Simulation summary

We ran r2SCAN-D4//ωB97X-D3(BJ) on the gas-phase dissociative electron attachment e⁻ + LaEt2(NH2) → LaEt2⁻ (rearranged) + NH2 (remark: not checked against measurements) and found that its reaction threshold energy from thermochemistry at 0 K is 3.33 eV.
We ran DFT-HSE06 on the Al-adatom defect on free-standing monolayer SnS in the puckered phase (remark: such sites, shapes and spins missed their lab check) and found that its total spin moment, charge state -1 is 0.0 μB, its minimum Al–S distance for defect charge -1 is 2.32 Å, its elevation of the aluminum atom above the sheet's outer plane of atoms with charge -1 is 0.22 Å, its atomic charge of Al by Bader partitioning, total charge -1 is 1.27 e, its total spin moment, charge state -2 is 1 μB and its minimum Al–S distance for defect charge -2 is 2.35 Å.
When the aqueous half-reaction [WO2F2(OH)(H2O)]⁻ + H⁺ + e⁻ ⇌ [WOF2(OH)2]⁻ + H2O is calculated with ωB97M-V/C-PCM//B3LYP-D4 with no outer waters (remark: the same calculation in ωB97M-V/SMD missed its lab check), the E⁰ vs. standard hydrogen electrode is -0.47 V.
When a Si atom (bonded to 3 H and Cl) of intact adsorbed SiH3Cl on Ir(111), with a quarter layer of O in fcc hollows (2×2) (coverage 0.98 per nm²) is calculated with RPBE ΔSCF on r2SCAN+rVV10 geometries (remark: not checked against measurements; at best metastable, as a reacted form is lower), the ΔBE(Si 2p3/2) vs. Si bonded to 3 H and Cl in SiH3Cl(g) (adsorbate-free surface work function added) is -1.37 eV.
We ran r2SCAN+rVV10 on rescaled rev-vdW-DF2 geometries on outward diffusion of Cl at the Si-terminated PtSi(011) surface (axes b < a < c, 1.3 Cl atoms/nm², from its most stable site 2.37 to 4.73 Å deep to that on the surface) (remark: not checked against measurements; metastable, as a structure with a displaced host atom lies lower; the saddle leads to a state with a displaced host atom; not the effective barrier, as the route passes a lower minimum that would trap the atom) and found that its ETS − EIS without zero-point energy is 0.16 eV.
When SiH2(NEt2)2 adsorbed on 4H-SiC(0001), with one H on each top Si atom (undissociated, 0.64 molecules/nm²) is calculated with RPBE-D3//r2SCAN+rVV10 (remark: not checked against measurements), the adsorption energy, negative when adsorption is favourable is -0.52 eV.
When wurtzite Al0.67Sc0.33N(0001) grown on Mo(110) and capped with Al(111), under short-circuit conditions (8 cation planes thick, ordered alloy with zigzag chains of the rarer cation, bcc Mo and fcc Al strained to fit the film, abrupt single-domain model, polarized toward the top interface) is calculated with LDA on r2SCAN+rVV10 geometries (remark: the same calculation in HSE06 missed its lab check), the conduction-band offset from the electrode Fermi level (P away from the interface) is 0.75 eV, the EC − EF at the interface that the polarisation points towards is 0.76 eV, the hole barrier height for polarization directed away from the interface is 2.02 eV and the EF − EV at the interface that the polarisation points towards is 2.01 eV.
When gaseous P(SH)2 (name: bis(sulfanyl)phosphorus) is calculated with binary-encounter-Bethe (BEB) theory on G0W0 levels//ωB97X-D3(BJ) (remark: this method missed its lab check), the maximum of the total ionization cross section σ_ion(E) for electron collisions is 12.6 Å².
When a Zn atom (bonded to 4 O; 3.76 Å from the defect) at an O vacancy holding one H (charge -1; as H on metal; the missing O was bonded to 3 In; nearest metals In at 2.1 Å, In at 2.6 Å, In at 2.6 Å, Ga at 2.6 Å and Ga at 3.1 Å) in amorphous In-Ga-Zn oxide (In:Ga:Zn = 2:1:3) is calculated with LAK on r2SCAN geometries (remark: such values missed their lab check; a learned potential made the glass; the structure isn't a minimum in HSE06; it may ionize in a larger cell; metals trap two of the electrons, and in HSE06 such forms are almost never as stable as charge +1), the electric quadrupole interaction constant C_Q(⁶⁷Zn) is 15.1 MHz.
When gaseous InClBr2 (name: dibromochloroindium) is calculated with G0W0@ωB97X-D3(BJ)//ωB97X-D3(BJ), the ionisation energy of occupied level 1, counted from the highest, degenerate levels grouped is 11.2 eV.
When the reaction O-H* + O-SiH2Me* → (O)2SiHMe* + H2 (later ligand exchange; following O-H* + SiH3Me → O-SiH2Me* + H2; the grafted Si is bonded to one O of the surface) on amorphous SiO2 surface with an OH density of 4.1 nm⁻² (surface supercell of 1.45 nm²) is calculated with r2SCAN+rVV10 (remark: one patch of a glass that a learned potential made), the r(Si-O), bond formed, in the product geometry is 1.66 Å and the r(H-O), bond formed, in the product geometry is 0.97 Å.
When the gas-phase ligand exchange SiHCl3 + BBr3 → SiHBrCl2 + BBr2Cl is calculated with transition-state theory with Eckart tunneling on PW6B95-D3(BJ)//ωB97X-D3(BJ) (remark: not checked against measurements), the log10 rate constant (cm3 molecule-1 s-1, 100 °C, high-P limit) is -31.5, the log10 rate constant (cm3 molecule-1 s-1, 200 °C, high-P limit) is -28.0, the log10 rate constant (cm3 molecule-1 s-1, 300 °C, high-P limit) is -25.7 and the log10 rate constant (cm3 molecule-1 s-1, 400 °C, high-P limit) is -24.1.
We ran rev-vdW-DF2 on an ordered monolayer of the phosphonic acid C6H7O3P (R-PO(OH)2 → RPO3* + H2, R = phenyl) on bare Au(111) (4.58 molecules per nm², 2 per cell) (remark: not checked against measurements; without the herringbone reconstruction) and found that its average reaction energy per adsorbate (uncoated surface and gas as reference, negative = favourable) is 0.86 eV, its area-normalized reaction energy with respect to the uncoated substrate and the vapor (negative values favorable) is 3.9 eV/nm² and its bare-surface work function Φ0 is 5.48 eV.
We ran r2SCAN+rVV10 on a 4-atom Ni cluster on bare Si(100), with buckled dimers (p(2×2)) (remark: this method missed its lab check; reactions weren't searched for, so a lower one may exist) and found that its energy of the configuration with broken surface bonds relative to the lowest-energy intact one is -0.42 eV.
When the aqueous Si(SiH3)3-H + HF2⁻ reaction (Si-H cleavage, Si cluster model) (1 extra explicit H2O, 1 M etchant, associative mechanism) is calculated with r2SCAN-D4/SMD//B3LYP-D4 (remark: this method missed its lab check; with so few waters the separated reactants lie too high, so the etchant seems too reactive), the Gibbs free energy of the reactant complex relative to the separated reactants at 25 °C is 31.6 kJ mol⁻¹, the ΔG of TS1 for Si-F bond formation at 25 °C with respect to the separate reactants is 68.9 kJ mol⁻¹, the G(adduct intermediate) − G(separated reactants) at 25 °C is 64.2 kJ mol⁻¹ and the ΔG(separated reactants → product complex) at 25 °C is -29.6 kJ mol⁻¹.
When a substitutional chromium impurity at the titanium site (Cr_Ti) in Ti2AlN (titanium aluminum nitride) [P6_3/mmc, #194] is calculated with DFT-r2SCAN (remark: not checked against measurements), the dissolution energy of Cr with elemental bulk Cr and Ti as reference states is 1.82 eV.